DFT results

Task: estimate the DFT (PBE) result for the (100) ordered Hf₀.₅Zr₀.₅O₂ surface (I4̄m2, no. 119) (4.0 Å film).
Answer: E_vac − E_VBM 7.33 eV